{"formula": "LaY2AlC", "sg": "P4/mmm", "xc": "r2SCAN", "states at the Fermi level per eV per atom of its element (La 5d)": 0.24, "states at the Fermi level per eV per atom of its element (La 4f)": 0.024, "states at the Fermi level per eV per atom of its element (Y 4d)": 0.30, "states at the Fermi level per eV per atom of its element (Al 3p)": 0.38, "states at the Fermi level per eV per atom of its element (C 2p)": 0.14}